Calculated properties

| Crystal | Symmetry | Theory | Effective density of valence states at 300 K [per cm³] | Distance to the next valence band of its spin [eV] | Distance to the valence top of the other spin [eV] |
|---|---|---|---|---|---|
| Cl6NaNbTl | P-31c, trigonal | r²SCAN+rVV10 | 2e+20 | 0.00 | 1.65 |